{"compound": "Nb2HfP", "space_group": "No. 63", "system": "Zr_Hf defect, 1 in 6", "method": "AM05", "remark": "doubtful: it includes the strain energy of another functional's geometry", "energy of substitution [eV]": -0.1}
{"compound": "IrMoSi", "space_group": "No. 62", "system": "Al_Si defect, 1 in 8", "method": "OFR2", "remark": "doubtful: it includes the strain energy of another functional's geometry", "energy of substitution [eV]": 0.8}